First-principles data

Crystal	Symmetry	Theory	Remark	Reaction energy for O2 evolution [eV per molecule]
tetragonal bismuth titanate	-	DFT-r2SCAN	the crystal is unstable	3.91
YBi(BO3)2	R-3, #148	DFT-r2SCAN	the crystal is unstable	3.62
BiAl(BO3)2	C2, #5	DFT-r2SCAN	the crystal is unstable	3.42
Al2SnO4	Ama2, #40	DFT-r2SCAN	the crystal is unstable	4.46